First-principles data

Ba2Fe7O18 (P-1) was studied in r2SCAN+U, where its single-crystal elastic constant C44 equals 62.8 GPa, its single-crystal elastic constant C55 equals 73.7 GPa, its single-crystal elastic constant C66 equals 80.6 GPa, its single-crystal elastic constant C14 equals 5.9 GPa, its single-crystal elastic constant C15 equals -10.9 GPa and its single-crystal elastic constant C16 equals -9.8 GPa.
Within r²SCAN, O8SnSr6 (Fm-3m) is found to have a single-crystal elastic constant C11 of 174 GPa, a single-crystal elastic constant C12 of 51.5 GPa and a single-crystal elastic constant C44 of 51.8 GPa.
Within r²SCAN, CaEr2S4 (Pnma) is found to have a single-crystal elastic constant C44 of 21.9 GPa, a single-crystal elastic constant C55 of 37.2 GPa and a single-crystal elastic constant C66 of 45.5 GPa.
Ag2HgSnSe2S2 (Fmm2) was studied in r2SCAN+rVV10, where its single-crystal elastic constant C44 equals 12.3 GPa, its single-crystal elastic constant C55 equals 18.2 GPa and its single-crystal elastic constant C66 equals 5.9 GPa.